DFT results

Task: estimate the HSE06 result for the (11-20) face of MgY2GeO6 (No. 148) (10.8 Å film).
Answer: theoretical bandgap 5.0 eV